Simulation summary

At the HSE06 level, CaLa2NSn (P4/mmm) shows a near-Fermi-level density of states (DOS, window half-width ≈ 0.4 eV) of 0.366 states/eV per atom.